[r²SCAN+D3(BJ)] WSTe (space group Pmma), ultrathin sheet, 1-layer slab: electron affinity (EA) = 3.76 eV
[MS1] Ca2SnTe3 (space group P-3m1), (11-20) surface, 13.4 Å film: electron affinity (EA) = 2.96 eV